Simulation summary

BaMg3O4 in Cmmm by DFT-PBEsol -> lowest q = 0 optical phonon frequency ν_opt (minus sign if imaginary) -126.3 cm^-1, mean electronic dielectric constant ε_∞ 4.008, static refractive index n(0) averaged over directions 2.002
Pd2Si3 in P6_3/mmc, uniaxial [0001] strain of -1.2% by r2SCAN+rVV10 -> DOS within ~0.2 eV of E_F 0.252 states/eV per atom, ΔE vs. the undeformed cell 1.342 meV/atom, uniaxial stress (tension positive) -2.414 GPa
TiMoAl2 in Imm2 by DFT-PBEsol -> lowest q = 0 optical phonon frequency ν_opt (minus sign if imaginary) 147.8 cm^-1
Gd3GaO in Pm-3m by DFT-r2SCAN (remark: not the ground state; without LO-TO splitting) -> maximum zone-center phonon frequency (no LO-TO splitting) 362 cm^-1